With DFT (r2SCAN), we obtain for an O atom (bonded to 2 In and 1 Ga; to 3 In and 1 Ga without the defect; 1.62 Å from the defect) at an O vacancy holding two H (charge +2; as one H on metal and a hydroxyl; the missing O was bonded to 2 Ga and 1 Zn; nearest metals Ga at 1.9 Å, Ga at 1.9 Å, Zn at 2.6 Å, In at 3.6 Å and Ga at 3.8 Å) in amorphous InGaZnO4 of low density (5.24 g/cm³) (remark: such values missed their lab check; a learned potential made the glass) a ¹⁷O C_Q of -2.17 MHz and a quadrupolar asymmetry of 0.75.